Calculations on a (010) slab of double perovskite RhLa2MgO6 (8.4 Å thick) with DFT (PBEsol) yield a total magnetic moment per atom of 0.10 Bohr magnetons per atom. Calculations on a (001) slab of monoclinic ScLaO3 (space group P2_1/m, #11) (12.8 Å thick) with DFT (PBEsol) yield a conduction band minimum below the vacuum level of 1.81 eV. Calculations on In substituting for Zn in Sr2ZnSi2O7 (space group P-421m) (1 in 4) with HSE06 hybrid DFT yield a ΔE_sub of 2.63 eV. With HSE06 hybrid DFT, we obtain for the (010) surface of RbHgF2Br (space group P21/m) (7.3 Å film) a calculated direct band gap of 3.985 eV. With DFT-LDA, we obtain for the neutral point defect Zn_Al in rhombohedral Al3CrZn2O8 (space group R-3m, #166) (28-atom host supercell) a net magnetic moment of the simulation cell (spin only) of 5 μB and a max. atomic spin moment ms of 2.603 μB. With r2SCAN meta-GGA, we obtain for monoclinic AlGa4InSb6 (space group Pm, #6) a cell length a of 7.607 angstrom, a length of lattice vector b of 4.394 angstrom and a c of 10.75 angstrom. With rVV10, we obtain for the point defect Sb_S in trigonal Mo3NbSSe7 (space group P3m1, #156) (1 in every 4 substituted) a ΔE_sub of 2.08 eV. With HSE06 hybrid DFT, we obtain for In4Ga4Te7I (space group Imma) (far pair) (remark: doubtful: it includes the strain energy of another functional's geometry) a defect–defect interaction energy (negative if attractive) of 0.486 eV. Calculations on the neutral point defect Vac_Se in cubic Sc4SeS3 (space group Pm-3m, #221) (32-atom host supercell) with r2SCAN meta-GGA yield a mean density of states in a window of roughly ±0.4 eV centred on EF of 0.586 states/eV per atom. Calculations on the neutral point defect Va_O (site 7 of 10) in triclinic V2NbTaO10 (space group P1, #1) (28-atom host supercell) with PBEsol+DMFT yield a largest long-lived d-shell local moment in the paramagnetic state of 0.987 μB and a maximum instantaneous local moment of a d shell of 1.636 μB. Calculations on the neutral point defect Vac_Se (next to 1 Cd and 3 Mg) in monoclinic Cd2Mg2Se3Te (space group Cm, #8) (32-site supercell, all Δμ = 0 relative to the elemental phases) with DFT (PBEsol) yield a defect formation enthalpy ΔHf of 3.46 eV. In experiments on Ni2Si (Pnma), the work function is 4.9 eV. Calculations on a (111) slab of cubic Ni2Si (space group Fm-3m, #225) (15.2 Å thick) with DFT-LDA yield an electron work function of 4.54 eV.